rhombohedral PbSnO3 (lead tin oxide) (R-3c) by GGA-PBEsol → a-axis lattice constant 5.782 Å, cell length c 13.96 Å, crystallographic density Dx 9.216 g/cm³, average nearest-neighbor distance 2.159 Å [expt.: PbSnO3 (phase not stated): density 8.1 g/cm³]
cubic intermetallic V6CuPd (Pm-3) by GGA-PBEsol → theoretical bandgap 0.00 eV
Ni2AuIn (P4/mmm) by GGA-PBEsol → lowest optical-branch frequency at the BZ center (negative for an imaginary mode) 102.0 cm^-1, e-ph resistivity at 300 K (I ∥ ab) 13.08 micro-ohm cm, phonon contribution to the c-axis resistivity at 300 K 8.352 micro-ohm cm, electron-phonon coupling strength λ 0.112, electronic MFP λe (T = 300 K) 20.18 nm
rhombohedral ZnSnPAs (R3m) by MACE-MPA-0 (machine-learned potential) → compression modulus 50 GPa